First-principles data

HSE predicts that Cs5KO2F2 (P1) has a theoretical direct band gap of 2.41 eV.